DFT results

Q: What does r²SCAN give for a (110)-oriented surface of NbNiSi [F-43m] (t_film = 4.0 Å)?
A: The work function Φ is 4.36 eV.

Task: estimate the LDA result for the (110) surface of NbRu2Al [Fm-3m] (4.3 Å film).
Answer: work function Φ 4.88 eV

Task: estimate the LDA result for a two-dimensional (2D) nanosheet of HfSeTe.
Answer: work function Φ 5.07 eV

Q: What does LDA give for a (101)-oriented surface of MoN [I4/mmm] (t_film = 5.5 Å)?
A: The work function Φ is 4.76 eV.
When MoN (phase not stated) is measured, the work function is 5.33 eV (capacitor top electrode material).

Q: What does vdW-DF-cx give for a (001)-oriented surface of rock-salt PSc (t_film = 5.3 Å)?
A: The work function Φ is 3.98 eV.

Q: What does r²SCAN give for a (010)-oriented surface of N3NbTiZr [Imm2] (t_film = 8.8 Å)?
A: The work function Φ is 2.59 eV.

Task: estimate the PBE result for a (100)-oriented surface of GeNiPdSi [Pmn21] (t_film = 5.2 Å).
Answer: work function Φ 4.47 eV

Task: estimate the PBE result for a (11-20)-oriented surface of MoN2W [P63/mmc] (t_film = 5.6 Å).
Answer: work function Φ 3.93 eV